Calculated properties

[DFT (PBEsol)] MgLu2HfO6 (R3): static dielectric constant ε0 = 15.0
[DFT (PBEsol)] n = 2 Ruddlesden–Popper Sr3Ti2O7: static dielectric constant ε0 = 130.7; vs measured: static permittivity = 57.9 (ceramic, at 2.5 GHz)